## CaMgTl (space group P-62m, #189)
r²SCAN results
theoretical density: 5.51 g/cc
formation energy with respect to competing phases: -33 meV/atom
atomisation energy per atom: 2.35 eV/atom
electronic density of states at the Fermi level N(E_F): 0.47 per eV per atom

## BaFeF4 (space group Cmc21, #36)
r2SCAN+rVV10 results
theoretical density: 5.04 g/cc
formation energy with respect to competing phases: 28 meV/atom
atomisation energy per atom: 5.10 eV/atom
experiment: density 4.74 g/cm³

## Ca5Ga6O14 (space group Cmc21, #36)
r²SCAN results
theoretical density: 4.13 g/cc
formation energy with respect to competing phases: 2 meV/atom
atomisation energy per atom: 5.28 eV/atom

## Lu7Ni2Te2 (space group Imm2, #44)
r2SCAN+rVV10 results
theoretical density: 10.06 g/cc
formation energy with respect to competing phases: -11 meV/atom
atomisation energy per atom: 4.98 eV/atom
electronic density of states at the Fermi level N(E_F): 0.75 per eV per atom